Simulation summary

1. ZnF₂(110) on a BeO₂H₂(001) substrate: r2SCAN+rVV10 with HSE06 band edges valence-band edge of ZnF₂ above that of BeO₂H₂ -0.680 eV, conduction-band edge of ZnF₂ above that of BeO₂H₂ -2.13 eV
2. BaAg₅(0001) covered by Ta₂GaC(0001): r2SCAN+rVV10 W_sep 2.97 J m⁻², minimum distance across the interface d_min 2.77 angstrom, interfacial contact potential 0.854 eV
3. PtS₂(0001) on a tetragonal HfO₂(101) substrate: r2SCAN+rVV10 with HSE06 band edges valence-band edge of PtS₂ above that of HfO₂ 1.77 eV, conduction-band edge of PtS₂ above that of HfO₂ -3.33 eV
4. Pm-3m Ti3AlN(100) on P42/nmc HfO2(001): r2SCAN+rVV10 with HSE06 band edges (remark: this method failed a lab check: a barrier's change between two metals on one substrate) n-SBH 1.20 eV, p-SBH 5.10 eV
5. Ga₂AsP(112) [zincblende (110)] covered by Hf(0001): r2SCAN+rVV10 (remark: this method failed a lab check: work of separation) W_sep 2.86 J m⁻²
6. BaO(100) covered by BaS(100): r2SCAN+rVV10 W_sep 0.393 J m⁻², minimum distance across the interface d_min 2.63 angstrom, interface dipole barrier 0.630 eV
7. hexagonal MoTe₂(0001) covered by NdPO₄(001): r2SCAN+rVV10 W_sep 0.354 J m⁻², minimum distance across the interface d_min 3.11 angstrom, interface dipole barrier -0.0149 eV
8. Ni(111)/ZrO₂(111) (baddeleyite type) interface: r2SCAN+rVV10 separation between the metal and substrate slabs 1.57 angstrom
9. Tl(0001) covered by Ni₃Se₂(101̄1): r2SCAN+rVV10 W_sep 1.03 J m⁻², minimum distance across the interface d_min 2.73 angstrom, interfacial contact potential 0.948 eV
10. YSc0.25In0.75O3/BaTiO3 on YSc0.25In0.75O3(001): a dielectric-dependent hybrid + SOC valence-band edge of YSc₀.₂₅In₀.₇₅O₃ above that of BaTiO₃ -0.323 eV, computed bandgap of YSc₀.₂₅In₀.₇₅O₃ 5.45 eV, computed bandgap of BaTiO₃ 3.19 eV
11. ScOBr/arsenene vdW heterojunction: r2SCAN+rVV10 with HSE06 band edges conduction-band edge of ScOBr above that of arsenene 0.271 eV
12. a-Al₂O₃/W₃Cd interface: r2SCAN with HSE06 band edges (remark: a learned potential made the glass; doubtful) p-SBH 4.24 eV